DFT results

At the HSE06 ΔSCF on r2SCAN+rVV10 geometries level, a surface Zr atom (bonded to 6 O, and to Br of the adsorbate; 1.6 Å below the adsorbate-free surface's top heavy atom) beside intact adsorbed HBr on hydroxylated monoclinic ZrO<sub>2</sub>(-111) surface (4.5 bridging OH/nm²) (θ = 0.75 nm⁻²) (remark: its lab check passed, but had no case like this; at best metastable, as a reacted form is lower; less sure for a transition metal in a compound) shows a Zr 3d5/2 core-level shift with respect to the substrate line of -0.23 eV.
At the PBEsol ΔSCF on r2SCAN+rVV10 geometries level, a Zr atom (in C9H17N2Zr; bonded to 2 N and 5 C, and to 2 O of the surface) of the adsorbed product of the step O-H* + ZrCp(NMe2)3 → O-Zr(C5H5)(NMe2)2* + HNMe2 on hydroxyl-covered monoclinic HfO<sub>2</sub>(-111) with OH densities of 2.3 nm⁻² (terminal) and 2.3 nm⁻² (bridging) (θ = 0.76 nm⁻²) (remark: not checked against measurements; the product may have lower forms; less sure for a transition metal in a compound) shows a ΔBE Zr 3d5/2 vs. isolated ZrCp(NMe2)3 molecule (Zr bonded to 3 N and 5 C) of 0.62 eV.